Crystal, Symmetry, Case, Method, Remark, Result, observed
h-BN-type MgO, -, -, GGA-PBE, -, crystal density 2.954 g/cm^3; mean distance to the closest neighbouring atom 2.031 Å; lattice constant a 3.517 Å; c 4.230 Å; smallest separation between any magnesium atom and another atom 2.031 Å, "MgO (periclase, Fm-3m): density = 3.6 g/cm³ (298 K)"
Be2CaAs2, "P-3m1, no. 164", -, GGA-PBE, -, static ε_r 16.3, -
FeMgF4, "Cmmm, no. 65", under uniaxial strain of -0.75% in the [001] direction, PET-OMat-S (machine-learned potential), -, volume 12.0 A^3/atom, -
Au4CeSi2, "Cmmm, no. 65", (100) in-plane biaxial strain of -3%, GGA-PBE, -, maximum site-projected spin moment 0.567 μB; mean biaxial stress (tension positive) -6.366 GPa, -
InAuO, P4222, -, WC, doubtful: it includes the strain energy of another functional's geometry, formation energy from the elements -0.17 eV/atom, -
PdNa2As2, "Cmcm, no. 63", -, PET-OMat-S (machine-learned potential), -, VRH shear modulus G 10.06 GPa; polycrystalline Young's modulus (Hill) 26.58 GPa; polycrystalline Poisson's ratio ν (Hill average) 0.321; longitudinal sound velocity v_l (polycrystalline) 2.978 km/s; polycrystalline transverse sound velocity 1.529 km/s; Θ_D (elastic) 178.4 K, -
BiSbS3, Cc, -, PBE+D4, -, m_e* 0.40 m_0, -
Sn5C4Ge, "P3m1, no. 156", -, PET-OMAD-S (machine-learned potential), doubtful: it relaxed to a cell whose proportions differ from the given one's by over 8%, VRH shear modulus G 45.68 GPa; polycrystalline Young's modulus (Hill) 119.5 GPa; elastic constant C11 170.3 GPa; elastic constant C12 73.65 GPa; elastic constant C13 65.89 GPa; elastic constant C33 182.2 GPa, -
CuAu-ordered AlGaN2, -, (001) in-plane biaxial strain of +2%, GGA-PBE, without LO-TO splitting, highest optical phonon frequency at Γ 645 cm^-1, -
CuPdCo, "P-3m1, no. 164", +1.5% biaxial (0001) strain at constant perpendicular cell length, GGA-PBEsol, -, magnetization M 0.67 μ_B/atom, -
NiCuCoRh, "Pmm2, no. 25", Pmm2 atomic arrangement with 50% mixed pairs, AM05, -, magnetization M 0.81 μ_B/atom, -
ZrTiN2, P4/mmm, -, DFT-LDA, -, elastic constant C13 126.0 GPa; elastic constant C44 140.7 GPa; polycrystalline Poisson's ratio ν (Hill average) 0.246; longitudinal sound velocity v_l (polycrystalline) 8.957 km/s; polycrystalline transverse sound velocity 5.198 km/s; Θ_D (elastic) 783.9 K, -
bromargyrite (AgBr), -, under an applied pressure of 4 GPa, GW (G₀W₀@PBE), -, computed E_gap 1.74 eV, "AgBr (Fm-3m) at ambient pressure: band gap = 2.69 eV (single crystal, indirect)"
HgCdTe2, "P-4m2, no. 115", under an applied pressure of 4 GPa, Stillinger-Weber (force field), -, lowest optical phonon frequency at Γ (imaginary shown as negative) 63.97 cm^-1, -
PdIrTi2Si4, "Pm, no. 6", under uniaxial strain of -1.5% in the [010] direction, GGA-PBE, -, volume 14.7 A^3/atom, -
VAgO3, "Fd-3m, no. 227", -, r2SCAN meta-GGA, -, crystal density 5.729 g/cm^3; mean distance to the closest neighbouring atom 1.990 Å; lattice constant a 9.862 Å; avg. NN distance at the V site (6 neighbors) 1.856 Å, VAgO3 (orthorhombic): density = 5200 kg/m³
InGaCu2O4, "P-3m1, no. 164", -, r2SCAN meta-GGA, -, lowest optical phonon frequency at Γ (imaginary shown as negative) 44.10 cm^-1, -
Pb3CdCs4Br12, "Im-3m, no. 229", -, PET-OMat-S+D3(BJ) (machine-learned potential), -, volume 39.6 A^3/atom, -
Ag2TaNbO6, R3, +3% biaxial strain in the (0001) plane, GGA-PBEsol, doubtful, m_e* 0.84 m_0, -
zincite (ZnO), -, under uniaxial strain of -1.5% in the [0001] direction, GW (G₀W₀@PBE), -, computed minimum direct band gap 2.090 eV, unstrained ZnO (P63mc): band gap = 3.35 eV (300 K)
ScLuO2Br2, "P4mm, no. 99", -, PBE+D3(BJ), without LO-TO splitting, highest optical phonon frequency at Γ 582 cm^-1, -
PbSi2N4, "Cc, no. 9", -, HSE06@PBE, -, computed E_gap 1.92 eV, -
BiNaF6, "Fm-3m, no. 225", -, rev-vdW-DF2, doubtful, directionally averaged hole effective mass (harmonic mean) 4.849 m_0, -
SnHfO4, "P2_1/m, no. 11", P21/m atomic arrangement with 40% mixed pairs, GGA-PBE, doubtful: it includes the strain energy of another functional's geometry, formation energy from the elements -2.42 eV/atom, -